Computed values

[PET-OMat-S (machine-learned potential)] Lu3SnC in Pm-3m: atomic volume = 21.5 A^3/atom